r2SCAN gives As on Te's site next to interstitial H in zinc-blende CdTe (F-43m) (charge 0) an average Bader charge of 4 Cd atoms 2.9 Å from the defect center of 0.58 e, an average Bader charge of 3 Te atoms 4.4 Å from the defect center of -0.59 e, an average Bader charge of 4 Te atoms 4.6 Å from the defect center of -0.60 e and an average Bader charge of 3 Te atoms 5.0 Å from the defect center of -0.60 e.